{"formula": "GeNi₂Y", "sg": "R3̄m", "xc": "SevenNet-l3i5 (machine-learned potential)", "elastic tensor component C44 [GPa]": 33.06, "isotropic Poisson ratio (VRH)": 0.317, "isotropic aggregate V_P [km s⁻¹]": 4.942, "polycrystalline transverse sound velocity [km s⁻¹]": 2.558, "Debye temperature from elastic constants [K]": 333.1}
{"formula": "YRu2P2", "sg": "Fmmm", "xc": "DFT-r2SCAN", "average DOS within approximately ±0.4 eV of the Fermi level [states/eV per atom]": 0.348, "highest phonon frequency at q = 0 for the cell used in the calculation [1/cm]": 416.4}
{"formula": "AlNbTiW", "sg": "P4mm", "case": "at 7.5 GPa", "xc": "DFT-HSE06", "lowest optical-branch frequency at the BZ center (negative for an imaginary mode) [1/cm]": 157.1}
{"formula": "CNTiW", "sg": "Pmn2₁", "xc": "DFT-r2SCAN", "remark": "doubtful", "bulk resistivity at room temperature [μΩ-cm]": 97.6}
{"formula": "MgV2S4O2", "sg": "Cm", "xc": "DFT (LDA)", "remark": "doubtful: it includes the strain energy of another functional's geometry", "MgV₂O₆–MgV₂S₆ mixing energy (C2/m endmembers as reference) [meV per atom]": 57.58}
{"formula": "AuFK₂", "sg": "R3̄m", "xc": "DFT-PBEsol", "theoretical electronic band gap [eV]": 1.33}
{"formula": "Y2PtP", "sg": "Amm2", "xc": "DFT-HSE06", "theoretical electronic band gap [eV]": 0.00}
{"formula": "IrNbSi₂", "sg": "Pmc2₁", "xc": "optPBE-vdW", "E_form [eV atom⁻¹]": -0.32}
{"formula": "MoNb₇Ta₄", "sg": "I4/mmm", "xc": "BEEF-vdW", "V/N [Å^3/atom]": 18.0}
{"formula": "BaHf₂O₆Sr", "sg": "R3", "case": "sheared by +0.75% between the [0001] and [112̄0] axes", "xc": "DFT-HSE06", "theoretical minimum vertical band gap [eV]": 6.133}
{"formula": "P₄SbY₅", "sg": "Immm", "xc": "MACE-MPA-0 (machine-learned potential)", "lowest optical-branch frequency at the BZ center (negative for an imaginary mode) [1/cm]": 71.22}
{"formula": "Bi₂CuO₆V", "sg": "C2/m", "case": "at the lattice parameters of CuBi₂MnO₆", "xc": "DFT-PBEsol", "remark": "doubtful; without LO-TO splitting", "highest Γ-point phonon frequency [1/cm]": 649}